Q: What does DFT (r2SCAN) give for Y5SeS4 [#12]?
A: The nearest neighbours (Y–S) is 2.73 Å and the nearest neighbours (Y–Se) is 2.87 Å.

Task: estimate the r2SCAN+rVV10 result for Sb2O2S [#11].
Answer: nearest neighbours (Sb–O) 1.99 Å and nearest neighbours (Sb–S) 2.44 Å

Q: What does DFT (r2SCAN) give for Na2Ga2SiS6 [#43]?
A: The nearest neighbours (Si–S) is 2.12 Å, the nearest neighbours (Ga–S) is 2.25 Å and the nearest neighbours (Na–S) is 2.81 Å.

Q: What does DFT (r2SCAN) give for La2PdPtO6 [#12]?
A: The nearest neighbours (Pd–O) is 2.02 Å, the nearest neighbours (Pt–O) is 2.02 Å and the nearest neighbours (La–O) is 2.36 Å.

Q: What does DFT (r2SCAN) give for CsRbAuH3 [#194]?
A: The nearest neighbours (Au–H) is 1.72 Å, the nearest neighbours (Rb–H) is 2.85 Å and the nearest neighbours (Cs–H) is 3.38 Å.

Task: estimate the DFT (r2SCAN) result for Li2BaMg2Si2 [#166].
Answer: nearest neighbours (Li–Si) 2.64 Å, nearest neighbours (Mg–Si) 2.76 Å and nearest neighbours (Ba–Mg) 3.55 Å

Q: What does DFT (r2SCAN) give for CaPbIn2O6 [R3]?
A: The nearest neighbours (In–O) is 2.12 Å, the nearest neighbours (Pb–O) is 2.17 Å and the nearest neighbours (Ca–O) is 2.28 Å.

Task: estimate the r2SCAN+rVV10 result for K2TiAt6 [#225].
Answer: nearest neighbours (Ti–At) 2.85 Å and nearest neighbours (K–At) 4.07 Å

Q: What does r2SCAN+rVV10 give for AuGa5Te8 [#5]?
A: The nearest neighbours (Ga–Te) is 2.58 Å and the nearest neighbours (Au–Te) is 2.70 Å.

Q: What does r2SCAN+rVV10 give for Sr4As3 [#55]?
A: The nearest neighbours (As–As) is 2.52 Å and the nearest neighbours (Sr–As) is 3.00 Å.

Q: What does DFT (r2SCAN) give for AgMnSe2 [#164]?
A: The nearest neighbours (Mn–Se) is 2.63 Å and the nearest neighbours (Ag–Se) is 2.83 Å.

Task: estimate the DFT (r2SCAN) result for FeNi12Rh5 [#65].
Answer: nearest neighbours (Ni–Ni) 2.46 Å, nearest neighbours (Fe–Rh) 2.51 Å and nearest neighbours (Ni–Rh) 2.53 Å

Task: estimate the r2SCAN+U+rVV10 result for Tl3CoCl6 [#36].
Answer: nearest neighbours (Co–Cl) 2.25 Å and nearest neighbours (Tl–Cl) 2.84 Å

Q: What does DFT (r2SCAN) give for Y2Pd4Pt2B [P4/mmm]?
A: The nearest neighbours (Pt–B) is 2.08 Å, the nearest neighbours (Pd–B) is 2.14 Å and the nearest neighbours (Y–Pd) is 2.88 Å.

Task: estimate the DFT (r2SCAN) result for V2FePtN [#123].
Answer: nearest neighbours (Fe–N) 1.93 Å, nearest neighbours (V–N) 1.97 Å and nearest neighbours (V–Pt) 2.76 Å

Q: What does DFT (r2SCAN) give for CeCd2 [#191]?
A: The nearest neighbours (Cd–Cd) is 2.95 Å and the nearest neighbours (Ce–Ce) is 3.39 Å.

Task: estimate the DFT (r2SCAN) result for Pd2ZnIn4 [#166].
Answer: nearest neighbours (Pd–Zn) 2.56 Å and nearest neighbours (Pd–In) 2.74 Å

Q: What does DFT (r2SCAN) give for MgPt2Cu [P4/mmm]?
A: The nearest neighbours (Mg–Pt) is 2.70 Å and the nearest neighbours (Pt–Cu) is 2.70 Å.

Q: What does DFT (r2SCAN) give for CuRhF6 [#163]?
A: The nearest neighbours (Cu–F) is 1.94 Å and the nearest neighbours (Rh–F) is 1.95 Å.

Q: What does r2SCAN+rVV10 give for CsHoGeSe3 [#11]?
A: The nearest neighbours (Ge–Se) is 2.44 Å, the nearest neighbours (Ho–Se) is 2.80 Å and the nearest neighbours (Cs–Se) is 3.58 Å.

Q: What does r2SCAN+rVV10 give for RbNaInI3 [#11]?
A: The nearest neighbours (In–I) is 2.97 Å, the nearest neighbours (Na–I) is 3.07 Å and the nearest neighbours (Rb–I) is 3.60 Å.

Q: What does r2SCAN+rVV10 give for C18H17ClN2O2 [P-1]?
A: The nearest neighbours (C–H) is 1.08 Å, the nearest neighbours (C–O) is 1.21 Å, the nearest neighbours (C–N) is 1.29 Å, the nearest neighbours (C–C) is 1.34 Å and the nearest neighbours (C–Cl) is 1.74 Å.

Q: What does DFT (r2SCAN) give for Au9InBi2 [#2]?
A: The nearest neighbours (Au–Au) is 2.76 Å, the nearest neighbours (Au–In) is 2.79 Å and the nearest neighbours (Au–Bi) is 2.96 Å.

Task: estimate the r2SCAN+U result for NiCo(PO4)2 [#11].
Answer: nearest neighbours (P–O) 1.51 Å, nearest neighbours (Ni–O) 1.86 Å and nearest neighbours (Co–O) 1.93 Å

Task: estimate the DFT (r2SCAN) result for BiZnIn2O6 [R3].
Answer: nearest neighbours (Zn–O) 2.08 Å, nearest neighbours (In–O) 2.13 Å and nearest neighbours (Bi–O) 2.19 Å

Task: estimate the r2SCAN+rVV10 result for vanadium trifluoride oxide [#8].
Answer: nearest neighbours (V–O) 1.56 Å and nearest neighbours (V–F) 1.74 Å

Task: estimate the DFT (r2SCAN) result for CaIrZnAl [#38].
Answer: nearest neighbours (Ir–Al) 2.47 Å, nearest neighbours (Ir–Zn) 2.56 Å and nearest neighbours (Ca–Ir) 2.88 Å

Task: estimate the r2SCAN+U result for V2O3 [P1].
Answer: nearest neighbours (V–O) 1.90 Å

Task: estimate the r2SCAN+U result for CsFeMoF6 [#74].
Answer: nearest neighbours (Fe–F) 1.99 Å, nearest neighbours (Mo–F) 2.05 Å and nearest neighbours (Cs–F) 3.17 Å

Q: What does DFT (r2SCAN) give for Zr2ZnAl [#123]?
A: The nearest neighbours (Zr–Al) is 2.95 Å and the nearest neighbours (Zr–Zn) is 2.95 Å.

Task: estimate the DFT (r2SCAN) result for Hf2ZnGa [#38].
Answer: nearest neighbours (Zn–Ga) 2.53 Å, nearest neighbours (Hf–Zn) 2.80 Å and nearest neighbours (Hf–Ga) 2.81 Å

Q: What does DFT (r2SCAN) give for Nb2VSn [#131]?
A: The nearest neighbours (Nb–Nb) is 2.59 Å, the nearest neighbours (V–V) is 2.61 Å and the nearest neighbours (Nb–Sn) is 2.92 Å.